DFT results

Ir(C2H4)(CO)3* → Ir(CO)3* + C2H4* on Al/Ir-terminated IrAl(110)
functional: rev-vdW-DF2
remark: the barrier may be too low, as DFT didn't follow the whole path; the barrier may be far too high, as the path may not begin at the reactant's lowest pose
r(Ir···C) of the scissile bond in the transition structure: 2.81 Å
abs(ν_imag) at the TS, rigid slab: 46 cm^-1
Bader charge on the adsorbate in the transition state (net): -0.89 e
change in forward activation energy on including zero-point energy: -0.05 eV

Ir(cyclo-C(CH2)CHCHCHCH)* → Ir* + cyclo-C(CH2)CHCHCHCH* on Ir(111)
functional: rev-vdW-DF2
r(Ir···C) of the scissile bond in the transition structure: 2.20 Å
abs(ν_imag) at the TS, rigid slab: 80 cm^-1
Bader charge on the adsorbate in the transition state (net): -0.28 e
change in forward activation energy on including zero-point energy: -0.11 eV

the reaction Ir(cyclo[C(CHCH3)CHCHCHCH])* → Ir* + cyclo[C(CHCH3)CHCHCHCH]* on Si-terminated IrSi(011) (axes b < a < c)
functional: rev-vdW-DF2
remark: the saddle is mainly another motion than the bond's breaking
r(Ir···C) of the scissile bond in the transition structure: 3.49 Å
abs(ν_imag) at the TS, rigid slab: 106 cm^-1
Bader charge on the adsorbate in the transition state (net): -1.81 e
change in forward activation energy on including zero-point energy: -0.04 eV